Computed values

| compound | symmetry | theory | remark | net magnetization [μB/atom] |
|---|---|---|---|---|
| orthorhombic CuSi$_2$Tb | Cmcm | r2SCAN | 4f moments left out | 0.00 |
| orthorhombic PSe | Pbcn | r2SCAN+D4 | - | 0.00 |
| orthorhombic AgBi$_3$ | Imm2 | r2SCAN+rVV10 | - | 0.00 |
| monoclinic Si$_4$Y$_5$ | P2$_1$/c | r2SCAN | - | 0.05 |